Simulation summary

cubic Ge in Fd-3m, cubic, (111) cleavage through a layer of substitutional P on Ge sites, 1.79 P atoms/nm² (1 per 4 primitive surface cells), charge-neutral supercell, cleaved between atomic layers 2.46 Å apart / PBEsol on rescaled r2SCAN geometries (remark: not checked against measurements; less certain, as the guest may lift the face's reconstruction) / change in relaxed work of separation per P atom (bulk-to-surface segregation energy, negative if embrittling) -0.89 eV / relative change in relaxed W_sep vs. the pure crystal -12.1 % / relaxed work of separation W_sep (both surfaces combined) 1.87 J m⁻²